{"compound": "Ta(CH3O)3(NH3) on N-terminated ε-TaN(10-11)", "method": "rev-vdW-DF2", "d(Ta_ads–N_surf), shortest [angstrom]": 2.19, "minimum Ta(ads)-Ta(surf) bond distance [angstrom]": 2.72, "d(O_ads–Ta_surf), shortest [angstrom]": 2.12, "d_max(Ta-O) within the adsorbate [angstrom]": 2.13, "C–O bond length in the adsorbate [angstrom]": 1.43, "Ta–N bond length in the adsorbate [angstrom]": 2.26}